DFT results

According to r2SCAN+rVV10, the reaction N-H* + Hf(OtBu)4 → N-Hf(OtBu)3* + tBuOH (Hf(OtBu)4 = tetrakis(tert-butoxo)hafnium) on amorphous Si3N4 surface with 4.3 F atoms and 4.3 NH groups per nm² (simulation cell cross-section 1.16 nm²) (remark: its edge-sharing tetrahedra may be unusually reactive; one patch of a glass that a learned potential made; the slab has a lower form) has a length of the Hf-N bond created by the reaction, measured in the product of 2.07 Å.